DFT results

compound & space group & case & functional & remark & volume [Å³/atom] \\
\hline
KBaP & F-43m, cubic & - & DFT (PBEsol) & - & 35.6 \\
MgMo2Rh3 & P4/mmm, tetragonal & - & r2SCAN+SOC & - & 14.6 \\
In2Al2P3As & P3m1, trigonal & - & r2SCAN meta-GGA & - & 23.6 \\
Ge2S3 & R-3, rhombohedral & uniaxially strained by +1% along [0001] & r2SCAN+rVV10 & - & 21.4 \\
Hf3TiIn & Imm2 & - & r2SCAN meta-GGA & - & 21.1 \\
GaSiP & R3m & - & r2SCAN meta-GGA & - & 20.2 \\
BiGaO3 & Cm, monoclinic & under 6 GPa pressure & DFT-LDA & doubtful & 11.9 \\
NaLaRuH6 & F-43m & - & PET-OMAD-S (machine-learned potential) & - & 10.6 \\
Ag2CdSnSeSTe2 & Cm, monoclinic & - & DFT (PBEsol) & - & 28.9 \\
ScMoN3 & Ama2, orthorhombic & - & r2SCAN+rVV10 & - & 13.0 \\
In4Sb3Bi & Amm2, orthorhombic & - & DFT-LDA & - & 34.5 \\
Li2TlAsS4 & I-42m, tetragonal & - & r2SCAN meta-GGA & - & 22.7 \\